1. AlN (aluminum nitride), aluminum-site magnesium paired with aluminum-site yttrium, charge 0, spin 1/2, about Cs symmetry, nucleus: N with 3 Al at 1.84 to 1.86 Å and 1 Mg at 1.98 Å, 3.09 Å from the atom with the most spin, mean of 2 alike: r2SCAN on HSE06 geometries ¹⁴N nuclear quadrupole coupling constant -0.45 MHz, Voronoi atomic spin population ρ 0.042 electrons